[SevenNet-l3i5 (machine-learned potential)] Al4Ag2PtIr (P4mm): shear modulus (Hill average) = 12.67 GPa, Young's modulus (Hill average) = 36.67 GPa, elastic constant C11 = 136.0 GPa, elastic constant C12 = 126.7 GPa, elastic constant C13 = 98.46 GPa, elastic constant C33 = 128.6 GPa
[PET-OMat-S (machine-learned potential)] CuSmGe (P4/nmm) (remark: not the ground state): shear modulus (Hill average) = 47.95 GPa, Young's modulus (Hill average) = 120.8 GPa, elastic constant C11 = 146.8 GPa, elastic constant C12 = 40.86 GPa, elastic constant C13 = 59.57 GPa, elastic constant C33 = 139.6 GPa
[EAM (force field)] Cu5Ag4Ti (P3m1): shear modulus (Hill average) = 31.08 GPa, Young's modulus (Hill average) = 85.26 GPa, elastic constant C11 = 151.7 GPa, elastic constant C12 = 100.2 GPa, elastic constant C13 = 77.40 GPa, elastic constant C33 = 183.9 GPa
[PET-OMat-S (machine-learned potential)] Ta3BC3 (Imm2): shear modulus (Hill average) = 111.5 GPa, Young's modulus (Hill average) = 296.6 GPa, Poisson's ratio (Hill average) = 0.330, longitudinal speed of sound in a polycrystal = 5.786 km/s, transverse speed of sound in a polycrystal = 2.916 km/s, elastic Debye temperature = 442.2 K
[MACE-MPA-0 (machine-learned potential)] SnLaSbO6 (P-31m): shear modulus (Hill average) = 44.71 GPa, Young's modulus (Hill average) = 117.3 GPa, highest zone-centre vibration of the computed cell = 629.3 cm⁻¹, energy relative to the P312 order = 31.30 meV/atom, Poisson's ratio (Hill average) = 0.312, longitudinal speed of sound in a polycrystal = 5.265 km/s
[PET-OMat-S (machine-learned potential)] AlGaPd2Co2Re2 (P-4m2): shear modulus (Hill average) = 51.05 GPa, Young's modulus (Hill average) = 141.6 GPa, elastic constant C11 = 233.5 GPa, elastic constant C12 = 205.1 GPa, elastic constant C13 = 170.6 GPa, elastic constant C33 = 330.6 GPa
[PET-MAD-S 1.6 (machine-learned potential)] BaAgCuPb2 (P4/nmm): shear modulus (Hill average) = 19.90 GPa, Young's modulus (Hill average) = 52.63 GPa, elastic constant C11 = 76.39 GPa, elastic constant C12 = 28.55 GPa, elastic constant C13 = 42.54 GPa, elastic constant C33 = 64.42 GPa
[PET-OMat-S (machine-learned potential)] Pb3Fe2Mn (Cmmm): shear modulus (Hill average) = 25.05 GPa, Young's modulus (Hill average) = 64.07 GPa, Poisson's ratio (Hill average) = 0.279, longitudinal speed of sound in a polycrystal = 2.752 km/s, transverse speed of sound in a polycrystal = 1.524 km/s, elastic Debye temperature = 185.5 K